Calculations on La5RuGe2 (Pbam) with DFT-r2SCAN yield a DOS at EF of 0.83 per eV per atom.
Calculations on C16H28N2O10PtS4 (#2) with r2SCAN+rVV10 yield an E_f of -0.48 eV per atom.
Calculations on CaNiFeO(PO4)2 (#62) with r2SCAN+U yield an on-site magnetic moment m_Fe of 3.38 μB.
Calculations on SrCaGa2N2 (P4mm) with DFT-r2SCAN yield a Bader partial charge averaged over Sr sites of 1.44 e, a Bader partial charge averaged over Ca sites of 1.49 e, a Bader partial charge averaged over Ga sites of 0.30 e and a Bader partial charge averaged over N sites of -1.76 e.
Calculations on C30H40S8 (P-1) with r2SCAN+rVV10 yield an energy above hull (E_hull) of 107 meV/atom, a cohesive energy Ec of 4.54 eV per atom and a density ρ of 1.40 g/cm3.
Calculations on Sc2Rh3Pd3 (Pmmm) with DFT-r2SCAN yield a mean Bader basin volume V_Bader of Sc of 9.5 Å³, a mean Bader basin volume V_Bader of Rh of 17.3 Å³ and a mean Bader basin volume V_Bader of Pd of 17.0 Å³.
With DFT-r2SCAN, we obtain for Mn2Ru3Ga (#65) a bulk modulus B of 214 GPa.
With DFT-r2SCAN, we obtain for SrSi(PO4)2 (C2/m) an average electron effective mass of 0.52 m_0.
Calculations on LaCuP (#187) with DFT-r2SCAN yield a Cu NQCC (absolute value) of 28.9 MHz, a frequency of the uppermost Cu NQR line of 14.4 MHz, an electric field gradient Vzz at P of -2.12 ×10²¹ V/m² and a P-site field-gradient asymmetry parameter of 0.00.
Calculations on Sc4Pd5Cu (#123) with DFT-r2SCAN yield a Bader partial charge averaged over Sc sites of 1.60 e, a Bader partial charge averaged over Pd sites of -1.29 e and a Bader partial charge averaged over Cu sites of 0.05 e.
With DFT-r2SCAN, we obtain for MgZn2Ga3 (#166) a lightness (L*) of 94, a CIELAB red-green coordinate a* of 0.00, a b* (CIELAB color) of 1 and a chroma in the CIE L*a*b* colour space of 1.
With r2SCAN+rVV10, we obtain for PuCl2F2 (#65) an average electron effective mass of 15.00 m_0.